Simulation summary

r2SCAN+rVV10 gives Co₃PdTe₄ (cobalt palladium telluride) (P4̄2m) an atomic volume of 22.6 A^3/atom. r2SCAN+rVV10 predicts that Mg₂CdZnTe₄ (magnesium cadmium zinc telluride) (P4̄2m) has a calculated density of 4.73 g/cc, an energy relative to competing phases of 14 meV per atom and a cohesive energy of the solid of 2.85 eV per atom. DD-RSH-CAM with spin-orbit coupling gives Cd₂Sb₂AsI (C2/c) a calculated lowest direct band-to-band transition energy minus band gap in DD-RSH-CAM of 0.30 eV. r2SCAN+rVV10 gives Mn₃Pd₂ intermetallic (P2/m) a bulk modulus B0 of 132 GPa. r2SCAN gives Sr₃W₂O₉ (strontium tungsten oxide) (C2/c) a bulk modulus B0 of 107 GPa. r2SCAN predicts that Mg2SnO4 (R3m) (no spin) has an E_form of -2.45 eV per atom. r2SCAN gives the (101̄0) face of LaCo₃Pt₂ intermetallic (P6/mmm) a specific surface energy of 1.51 J m-2. r2SCAN+rVV10 gives Ag2ZnBe3Al2Te8 (P1) an atomic volume of 26.8 A^3/atom. r2SCAN predicts that LiHgZn₃InS₆ (Pm) has a shallow-donor binding energy in the hydrogenic effective-mass approximation of 9.1 meV, an effective donor Bohr radius aD of 42.2 Å and an ε_static (point-charge screening) of 18.7. r2SCAN predicts that Nb₂Ga₂GeSi (Pm) has an atomic volume of 15.8 A^3/atom. DD-r2SCANH with spin-orbit coupling gives MgCdGe₂P₄ (I4̄) a smallest vertical gap relative to the band gap Eg, both from DD-r2SCANH of 0.01 eV. r2SCAN predicts that the (100) face of YAg₈Al₄ intermetallic (I4/mmm) has a specific surface energy of 1.15 J m-2. HSEsol gives cubic perovskite rubidium tantalate a calculated E_gap of 3.44 eV. r2SCAN gives the (110) anti-rutile dititanium nitride surface (slab: large) a H adsorption energy (r2SCAN) of -1.30 eV, a CH₃ adsorption energy (r2SCAN) of -0.95 eV and a ΔE(H*) − ΔE(CH₃*) computed with r2SCAN of -0.35 eV. r2SCAN gives the (100) face of CsTlZrF₈ (cesium thallium zirconium fluoride) (C2/c) a specific surface energy of 0.19 J m-2. r2SCAN+rVV10 predicts that the (1̄11) PtSbI surface (P1̄) has a specific surface energy of 0.41 J m-2. r2SCAN+rVV10 gives HgOS (Ama2) an atomic volume of 19.2 A^3/atom. the study of adsorption in HSE06+D4 (starting from r2SCAN's structures) gives the (110) surface of beta-brass (CuZn) (Pm-3m) a HSE06-D4 Ead of H of -0.21 eV, an E_ads of CO (HSE06+D4) of -0.62 eV and a HSE06-D4 adsorption energy of H relative to that of CO of 0.41 eV. HSE06 gives zinc titanium nitride (ZnTiN₂) (Pm) a calculated smallest direct gap of 2.75 eV. r2SCAN+rVV10 gives KNi4Sc16Ge4Te16 (P-6m2) a weighted surface energy of the Wulff shape of 0.37 J m-2, an area fraction of the dominant facet family in the Wulff shape of 74 %, a flatness of the Wulff polyhedron of 5.19, an equilibrium crystal shape (ECS) elongation of 1, an ECS sphericity of 0.61 and a 5 nm particle formation energy of -1.126 eV per atom. r2SCAN gives the (102̄) SrBON surface (P2₁/c) (remark: about 0.6 eV less on a face of like energy) an electron affinity (semilocal DFT) of 0.94 eV and an ionization potential (semilocal DFT) of 4.79 eV. r2SCAN predicts that niobium pentoxide (Nb₂O₅) (C2/c) has an E_form of -2.89 eV per atom. Experimentally, Nb2O5 (phase not stated) has a formation enthalpy of -463.2 kcal/mol (298 K). r2SCAN predicts that NiAu₂₆HgTl₁₄As₄P₂₄ (Pm) has a calculated density of 10.15 g/cc, an energy relative to competing phases of 30 meV per atom, a cohesive energy of the solid of 3.25 eV per atom and a N(EF) of 0.31 per eV per atom. r2SCAN+rVV10 gives the (001) face of La₂Bi intermetallic (I4/mmm) a vacuum work function of 2.44 eV. r2SCAN predicts that TaPd₂ intermetallic (Immm) has an E_form of -0.46 eV per atom. r2SCAN+rVV10 gives bismuth arsenide (BiAs) (Pnma) an elastic shear modulus of 16 GPa and a Young's modulus of 42 GPa. G0W0 with spin-orbit coupling predicts that K2HgTe (Fm-3m) has a calculated E_gap of 2.63 eV. PBEsol predicts that Sc₅Hf₂Ta₃Os₁₀ intermetallic (I4/mmm) has a bulk modulus B0 of 236 GPa. HSE06 predicts that Rb₂Zn₂ZrSeS₄ (Cmcm) has a calculated smallest direct gap of 0.98 eV and a calculated fundamental gap including spin–orbit effects of 0.93 eV. r2SCAN gives ScZrCo₂Si₂ (scandium zirconium cobalt silicide) (Pmc2₁) a net magnetic moment μ of 0.00 μB/atom. r2SCAN predicts that HfPt₅Sn₂ intermetallic (I4/mmm) has a net magnetic moment μ of 0.00 μB/atom. r2SCAN gives the (100) face of HfMo₂N₄ (hafnium molybdenum nitride) (Pnnm) a vacuum work function of 4.70 eV.